* BaInPt2 [R-3m]: SevenNet-0 (machine-learned potential) (remark: without LO-TO splitting) highest optical phonon frequency at Γ 141 cm^-1
* Ti2VAu [P42/mmc], W substituting for Ti, 1 in 16: LDA N(E) within ~0.4 eV of E_F 1.075 states/eV per atom
* AsBiSr [Cmcm], neutral As antisite on the Bi site (As_Bi), relative to the pure elements, supercell of 30 atoms: r2SCAN+rVV10 (remark: doubtful: the cells may differ in a second way, such as a distortion that only some of them made, so their differences needn't come from the stated change) ΔE_f 0.0 eV
* Ag15In4Sn [P4/mmm]: LDA N(E) within ~0.4 eV of E_F 0.303 states/eV per atom
* CaSc2In3 [P4/mmm], (101) surface, 13.6 Å film: PBEsol vacuum work function 3.5 eV
* S4Se2TiZr2 [Cm]: rVV10 lowest optical-branch frequency at the BZ center (negative for an imaginary mode) -43.17 cm^-1
* MgPb2SnSe4 [P-1], neutral Pb vacancy, 32-atom cell: r²SCAN calculated electronic gap between occupied and empty levels 0.176 eV
* Mg2O3Zn [P42/mmc], Li-for-Zn substitution (Li_Zn), 1 out of 4: r²SCAN net spin magnetic moment per cell 1 μ_B, maximum local spin moment 0.132 μ_B